Computed values

formula & symmetry & case & method & result \\
\hline
Ga3AlPSb3 & - & slab cut parallel to the (11-20) plane, ~8 Å thick, indexed on the ordered crystal's axes & HSE06 & calculated band gap 1.47 eV \\
hexagonal TiPdSi & P-62m, No. 189 & (10-10)-oriented surface, 14.7 Å thick film & HSE06 & work function 4.39 eV \\